- the gas-phase reaction Co(CO)4 → Co(CO)3 + CO: PBE0-D3(BJ) Co-C distance to the leaving ligand in the reactant 1.819 Å, total Wiberg-Mayer bond order to the leaving ligand 0.69, relaxed force constant of the bond that breaks 206 N/m, Bader charge on the leaving ligand in the reactant -0.13 e, electronic dissociation energy to unrelaxed fragments 152 kJ/mol
- one W atom on free-standing monolayer 1T-PtS2 with two S vacancies, one in each face and as close as they can be, where it lands: r²SCAN+rVV10 Bader charge of W 1.57 e, Hirshfeld moment of W 0.00 μB, net spin moment 0 μB, shortest W-Pt distance 2.34 Å, shortest W-S distance 2.39 Å
- Al3V (space group I4/mmm), off-center Cl on Al's site, the 4d Al site, D022 structure: DFT-PBEsol (remark: not checked against measurements; it's magnetic in only some functionals) formation energy relative to that of Cl's most stable site (extreme Al-rich limit, where a native defect costs no energy) 2.38 eV, formation energy relative to that of Cl's most stable site (extreme V-rich limit, where a native defect costs no energy) 0.09 eV, formation energy relative to that of Cl's most stable site (chemical potentials midway between their two extremes) 0.88 eV
- amorphous InGaZnO4 with 6.9 OH per nm², Ga atom (in C2H6Ga; bonded to 2 C, and to 2 O of the surface) of reacted GaMe3 (split into C2H6Ga (on O) and CH3 (on Ga)), coverage 0.86 per nm²: HSE06 ΔSCF on r²SCAN+rVV10 geometries (remark: its lab check passed, but had no case like this; one small patch, and a learned potential made the glass; the surface is metastable, as it has a lower form; its calibration, in a metal, may not carry over; other products may be lower) core-level Ga 2p3/2 binding energy (from the vacuum level of the adsorbate-free surface, calibrated to one measured line) 1121.82 eV